Calculations on Sr3P2O (space group R-3c) with r²SCAN yield a K0 of 57 GPa.
Calculations on ScHfSi2 (space group Amm2) with r²SCAN yield a formation energy of -0.85 eV per atom.
Calculations on LaNiGe3 (space group I4mm) with r²SCAN yield a mass density of 7.34 g/cm^3, an energy relative to the most stable decomposition products of 12 meV per atom, a cohesive energy Ec of 4.68 eV per atom and a density of states at the Fermi energy of 0.22 per eV per atom.
Calculations on a neutral Zr monovacancy (V_Zr) in Zr12O23 (space group P1) with r²SCAN yield a vacancy-induced change in total magnetic moment of 0.00 μB.
Calculations on LiNbW3S8 (space group P63/mmc) with r²SCAN yield a magnetic moment of 0.00 μ_B/atom.
With RPBE, we obtain for Ag2AuGe (space group Pmmn) (remark: on (100)) a potential of zero charge (RPBE) of -0.28 V and an EDL capacitance calculated with the RPBE functional of 15.5 μF/cm².
Calculations on Ru7Nb3O20 (space group P21/m) with r²SCAN yield a formation energy of -1.72 eV per atom.
Calculations on the (010) surface of Ir3Si4 (space group Pnma) with r²SCAN yield a WF of 5.00 eV.
With HSEsol, we obtain for La3MnW5ReO24 (space group P1) a mean atomic volume of 14.4 Å³/atom.
With r²SCAN, we obtain for NaNbSiO5 (space group P21/c) a mass density of 3.80 g/cm^3, an energy relative to the most stable decomposition products of -13 meV per atom and a cohesive energy Ec of 6.16 eV per atom.
With r2SCAN+U+rVV10, we obtain for TlGd2CuO4 (space group P21/m) a mass density of 7.90 g/cm^3 and an energy relative to the most stable decomposition products of 52 meV per atom.
With r²SCAN, we obtain for Ti4Pt13Au3 (space group P-3m1) a mass density of 17.84 g/cm^3, an energy relative to the most stable decomposition products of 47 meV per atom, a cohesive energy Ec of 5.82 eV per atom and a density of states at the Fermi energy of 0.20 per eV per atom.
Calculations on ZnAl4P2Se4 (space group C222) with r²SCAN yield a G-modulus of 34 GPa and an elastic modulus of 85 GPa.
With G0W0 from r2SCAN (with r2SCAN's spin-orbit coupling added), we obtain for Al2Te3 (space group P21/c) a calculated min. direct gap (G0W0, incl. SOC) of 3.14 eV and a calculated ΔEg (direct minus fundamental, SOC-corrected G0W0) of 0.29 eV.
Calculations on a (210)-oriented β-FeB surface (space group Pnma) with r²SCAN (remark: on (210), N next to B and Fe, H to Fe) yield a r2SCAN NH3(g) dissociative chemisorption barrier of 0.34 eV, an activation barrier Ea for NH3(ads) dissociation calculated with the r2SCAN functional of 1.32 eV and a r2SCAN TS energy for NH3 dissociation relative to the gas-phase molecule and clean surface of 0.34 eV.
Calculations on InClF2 (space group Cmcm) with HSE06+D3 yield a calculated band gap of 4.67 eV.